monoclinic In2Ga3PSb4 in Cm, No. 8, neutral V_In (site 1 of 2), 30-atom simulation cell by HSE06 (remark: doubtful: the moment doesn't fit the electron count, so bands are partly filled on this k-mesh) → calculated gap between filled and empty levels 0.000 eV, net spin moment of the cell 1.5 μB, largest spin moment on one atom 0.103 μB
cubic ZrRhCuIn in F-43m, No. 216, (110)-oriented surface, 4.5 Å slab by r2SCAN → mean distance to the nearest neighbour 2.610 Å, distance between the film's outermost nuclei 2.603 Å, shortest distance between two atoms 2.506 Å
tetragonal Cs3CoCl5 in I4/mcm, No. 140, Se_Cl (next to 1 Co), 1-in-20 replacement by N12 → calculated widest gap near the Fermi level 0.513 eV, calculated gap between filled and empty levels 0.367 eV
trigonal RhPt4Cu7 in P-3m1, No. 164, Au_Cu (site 4 of 4), with 14.3% gold by HSE06 → density of states within about 0.4 eV of the Fermi level 0.410 states/eV per atom
Cu3AgCd2Ge2S4Se4 in C2 by HSE06 → volume 22.4 Å³/atom
ZnGePAs in Cc, (010) surface, 15.7 Å film by r2SCAN+D3(BJ) → electron affinity 4.57 eV
monoclinic cadmium metatantalate in C2/m, No. 12 by r2SCAN → mean distance from Ta to its 6 nearest neighbours 2.019 Å
monoclinic KCNSe in P2_1/c, No. 14, (010)-oriented surface, 3.7 Å slab by HSE12 → electron affinity 1.33 eV
Zr2VN3 in Immm by MACE-MPA-0 (machine-learned potential) → formation energy -1.45 eV/atom
Mg7YZn5 in Cm, neutral Mg vacancy (next to 6 Mg, 2 Y and 4 Zn), 26-atom cell by r2SCAN → density of states within about 0.4 eV of the Fermi level 0.369 states/eV per atom
Cd2Zn2S3Se in R3m, (11-20) surface, 4.0 Å film by PBEsol → electron affinity 3.70 eV
orthorhombic zinc germanium nitride in Pna2_1, No. 33, (010)-oriented surface, 16.0 Å slab by PBEsol → mean distance to the nearest neighbour 1.886 Å, distance between the film's outermost nuclei 14.82 Å, shortest distance between two atoms 1.778 Å
tetragonal CdHg2Zn2Se5 in I-4m2, No. 119 by PET-OMat-S (machine-learned potential) → bulk modulus 47 GPa
CoPtNi2 in P4mm, (110) surface, 3.7 Å film by HSEsol → density of states within about 0.2 eV of the Fermi level 0.260 states/eV per atom, spin polarisation near the Fermi level -15.65 %, largest spin moment on one atom 2.328 μB
AgCdAlTe3 in Cm, Co substituting for Al, 1 in 6 by HSE06 (remark: doubtful: the moment doesn't fit the electron count, so bands are partly filled on this k-mesh) → calculated widest gap near the Fermi level 1.290 eV, calculated gap between filled and empty levels 0.000 eV, net spin moment of the cell 3 μB, largest spin moment on one atom 2.585 μB
Al2TeSe in P3m1, Ge substituting for Al (site 2 of 4), 1 in 16 by PBEsol+D3(BJ) (remark: doubtful: it includes the strain energy of another functional's geometry) → substitution energy 1.43 eV